At the r²SCAN molecular dynamics level, a struck W lattice atom in WS$_{2}$ (2H, 6-fold S-coordinated PKA, 150 atoms, T = 0 K, r2SCAN+rVV10 lattice constants, PKA direction [-1 0.73 0.27 -0.02] at 55° to a bond, impact parameter 0.8 Å on the W atom 3.1 Å ahead) (remark: not checked against measurements) shows a stored defect energy after relaxation (51.4 eV PKA) of 13.58 eV.
According to RPBE on r²SCAN geometries, a struck O lattice atom in HfO$_{2}$ (monoclinic baddeleyite, a < b < c, β = 99°, bonded to 3 Hf, 192-atom supercell at 0 K, recoil along [1 -0.98 0.34], 17° from pointing at a bonded neighbour, impact parameter 0.6 Å to the Hf atom 2.0 Å ahead, single trajectory at 42.8 eV recoil energy) (remark: not checked against measurements) has an excess energy of the relaxed damaged cell over the undamaged cell of 4.89 eV.